Computed values

| Crystal | Space group | System | Functional | Mean distance to the closest neighbouring atom [Å] | Film thickness t from the outermost nuclear positions [Å] | Shortest interatomic contact [Å] |
|---|---|---|---|---|---|---|
| orthorhombic Pd₂Ni₃GeSi₃ (010) | No. 38 | 10.7-Å-thick slab | GGA-PBEsol | 2.324 | 10.21 | 2.225 |
| cubic thallium(I) astatide (001) | No. 225 | 10.5-Å-thick slab | HSE06 hybrid DFT | 3.527 | 7.123 | 3.492 |
| orthorhombic Ca₂MgO₃ (100) | No. 71 | 9.7-Å-thick slab | HSE06 hybrid DFT | 2.121 | 8.132 | 1.941 |
| tetragonal AgCu (100) | No. 129 | 5.7-Å-thick slab | r2SCAN meta-GGA | 2.567 | 4.274 | 2.383 |